Calculated properties

We ran r²SCAN ΔSCF on r²SCAN+rVV10 geometries on an N atom (in C4H11N; bonded to 2 H and C, and to Si of the surface; donating 2 H bonds to Cl) of reacted tBuNH2 (bonded to the surface, from which Cl came loose) on 2×1-reconstructed Si(100) slab with both atoms of every dimer singly Cl-terminated (coverage 0.85 per nm²) (remark: other products may be lower) and found that its N 1s BE (vs. E_vac of the adsorbate-free surface, one-point calibration to experiment) is 405.98 eV.